Simulation summary

Q: What does hybrid DFT (HSE06) give for N on O's site next to Ta on Hf's site in HfZrO4 (Pc) (polar orthorhombic phase, Hf and Zr in alternate (001) planes, charge +1, spin 1/2, on the O site with 2 Hf and 1 Zr at a mean 2.11 Å, about C1 symmetry, nucleus: Zr with 6 O at 2.03 to 2.26 Å and 1 N at 2.28 Å, 2.28 Å from the atom with the most spin) (remark: this charge is never the stable one)?
A: The net spin on the atom (in its Voronoi cell) is -0.007 electrons, the net s spin on the atom (in its PAW sphere) is -0.002 electrons and the net d spin on the atom (in its PAW sphere) is -0.007 electrons.

Task: estimate the PBEsol on HSE06 geometries result for the silicon-silicon pair (Si_Zr–Si_Zr) in monoclinic ZrO₂ (charge -1, spin 1/2, about C1 symmetry, nucleus: Zr with 7 O at 2.07 to 2.26 Å, 3.37 Å from the atom with the most spin) (remark: this charge is never the stable one).
Answer: net spin on the atom (in its Voronoi cell) 0.112 electrons